r2SCAN run on Ga DB (N_3 back-bonds) with added S, Si3N4 on polar GaN, near-interface, at a depth of 0.6 Å in GaN, measured from interface 1 between its Ga face (0001) and Si3N4 (remark: one site in one model; a metastable level in HSE06; a lower structure may be missing; the passivant also bonds to other atoms; its rebonding leaves an atom further out short of a bond; the same calculation in HSE06 missed its lab check) finished: (+1/0) charge transition level above the VBM of GaN = 1.29 eV
r2SCAN run on O vacancy with added F near the interface of SiO2 on the polar faces of GaN, 1.4 Å from the N-face GaN (000-1) interface (interface 2) into the amorphous SiO2 (remark: one site in one model; one charge is only metastable; its depth differs with its charge; the same calculation in HSE06 missed its lab check) finished: (+1/-1) charge transition level above the VBM of GaN = 2.79 eV, (0/-1) charge transition level above the VBM of GaN = 2.37 eV
HSE06 run on near-interface interstitial H atom in the HfO2-on-GaN(0001) stack, 1.0 Å inside the amorphous HfO2 from interface 1, where it meets the Ga face (0001) of GaN, charge +1 geometry bonded to 1 O, charge -1 geometry bonded to 2 Hf (remark: one site in one model; not converged with the cell's size; this method missed its lab check) finished: (+1/-1) charge transition level above the VBM of GaN = 2.63 eV, EC − Et (+1/-1, GaN) = 0.58 eV, defect level (+1/-1) above EV of a-HfO2 = 3.63 eV, thermodynamic transition level (+1/-1), energy below the conduction band minimum of amorphous HfO2 = 1.93 eV